Computed values

| formula | space group | case | method | remark | surface energy [J/m2] |
|---|---|---|---|---|---|
| tetragonal Co2N | P4/mmm | (210)-oriented surface | DFT-r2SCAN | - | 1.43 |
| hexagonal BaAuGa | P63/mmc | (10-12)-oriented surface | DFT-r2SCAN | - | 0.55 |
| rhombohedral Zr2Al4C5 | R-3m | (0001)-oriented surface | DFT-r2SCAN | - | 1.19 |
| orthorhombic Y2Sc3Pd4Si6 | Immm | (103)-oriented surface | DFT-r2SCAN | - | 1.46 |
| orthorhombic Y2FeSbO7 | Imma | (010)-oriented surface | DFT-r2SCAN | - | 1.14 |
| trigonal CaRu2O6 | P-31m | (11-22)-oriented surface | DFT-r2SCAN | - | 1.02 |
| tetragonal ErPaO4 | P4/mmm | (100)-oriented surface | DFT-r2SCAN | - | 1.19 |
| Zr5Sb3S | P63/mcm | (10-12) surface | DFT-PBEsol | - | 1.33 |
| Ba2PdGa | R3m | (0001) surface | r2SCAN+rVV10 | - | 0.27 |
| tetragonal Mg2HgCdSe4 | I-42m | (101)-oriented surface | r2SCAN+rVV10 | - | 0.64 |
| rhombohedral Ru4Ir3 | R-3m | (01-12)-oriented surface | DFT-r2SCAN | - | 3.00 |
| pyrochlore La2Hf2O7 | Fd-3m | (110)-oriented surface | r2SCAN+rVV10 | - | 1.63 |
| cubic Nb6RhAu | Pm-3 | (201)-oriented surface | DFT-PBEsol | - | 2.68 |
| LaPtSn | P-62m | (11-21) surface | r2SCAN+rVV10 | - | 1.17 |
| orthorhombic LiSrBS3 | Pnma | (010)-oriented surface | DFT-r2SCAN | - | 0.36 |
| Zr2Ga3 | Fdd2 | (311) surface | DFT-PBEsol | - | 1.90 |
| monoclinic Cu4GaAl3(SO4)8 | C2/m | (021)-oriented surface | DFT-r2SCAN | - | 0.57 |
| tetragonal Ca3BN3 | P4/mmm | (110)-oriented surface | DFT-r2SCAN | - | 0.69 |
| trigonal LaAl2Ge2 | P-3m1 | (10-11)-oriented surface | DFT-r2SCAN | - | 0.73 |
| BaSr2V2O8 | R-3m | (0001) surface | r2SCAN+U | - | 0.76 |
| Fe5Pd | Cmmm | (131) surface | DFT-r2SCAN | - | 2.17 |
| tetragonal Sc4TiCo5 | P4/mmm | (110)-oriented surface | r2SCAN+rVV10 | - | 2.16 |
| TlAgTe | Pnma | (210) surface | r2SCAN+rVV10 | perhaps lowered by a distortion | 0.44 |
| Ag7Te2Se2 | Cm | (100) surface | DFT-r2SCAN | - | 0.23 |
| hexagonal YMgGa | P-62m | (0001)-oriented surface | r2SCAN+rVV10 | - | 1.56 |
| tetragonal Ti2Zn2Al | P4/m | (211)-oriented surface | DFT-r2SCAN | - | 1.69 |
| tetragonal Mn2Fe3Ge | I41/amd | (116)-oriented surface | DFT-r2SCAN | - | 1.76 |
| monoclinic Ba4CaMgSi8B4O28 | Cm | (001)-oriented surface | DFT-r2SCAN | - | 1.21 |
| hexagonal HoMgIn | P-62m | (10-10)-oriented surface | DFT-r2SCAN | - | 1.22 |
| monoclinic Ba2TiO4 | - | (102)-oriented surface | r2SCAN+rVV10 | - | 0.87 |
| hexagonal Zr5Ge3 | P63/mcm | (10-10)-oriented surface | DFT-r2SCAN | - | 2.03 |
| tetragonal BaPtSn3 | I4mm | (101)-oriented surface | DFT-r2SCAN | - | 0.71 |